DFT results

compound  symmetry  case  theory  remark  result
Ti2Ba3O6  I4/mmm  Cd_Ti center, site fraction 1/6  HSE  doubtful: the average over energy may be far from the value at the Fermi level itself, and can even change the other way  DOS within ~0.4 eV of EF 0.125 states/eV per atom
ZrTa5Ru6  P2/m  -  HSE  -  DOS within ~0.4 eV of EF 0.467 states/eV per atom
Sn2Pd6P  P31m  As_Sn center, site fraction 1/12  r²SCAN  -  DOS within ~0.4 eV of EF 0.277 states/eV per atom
Ta2CuS4  P3m1  Br substituting for S (site 4 of 4), 1 in 16  r²SCAN+D3(BJ)  -  DOS within ~0.4 eV of EF 0.294 states/eV per atom
CuAu14Ge  Amm2  neutral Ge_Au center (site 4 of 7), supercell of 32 atoms  GGA-PBEsol  -  DOS within ~0.4 eV of EF 0.334 states/eV per atom
Al5NiHf  P4/mmm  -  LAK  -  DOS within ~0.4 eV of EF 0.347 states/eV per atom
CuNbSe2  P63mc  neutral H_i center, supercell of 32 atoms  MS1  -  DOS within ~0.4 eV of EF 0.239 states/eV per atom
Zr8C3N4  C2/m  -  HSE  -  DOS within ~0.4 eV of EF 0.201 states/eV per atom
PbNi3  Pm-3m  -  r²SCAN  doubtful: the average over energy may be far from the value at the Fermi level itself, and can even change the other way  DOS within ~0.4 eV of EF 0.825 states/eV per atom
MoTa2HfC4  I-4m2  Sn_Ta center (site 1 of 2), x_Sn = 6.25%  HSE  -  DOS within ~0.4 eV of EF 0.272 states/eV per atom
purple plague (AuAl2)  Fm-3m  Ge substituting for Au, 1 in 8  DFT-LDA  -  DOS within ~0.4 eV of EF 0.255 states/eV per atom
D019 Co3Mo  -  Al_Mo center, x_Al = 16.7%  r²SCAN  -  DOS within ~0.4 eV of EF 0.766 states/eV per atom; DOS spin polarization near EF -21.51 %; net spin magnetization integrated over the cell 9.075 Bohr magnetons; largest on-site spin moment 0.788 Bohr magnetons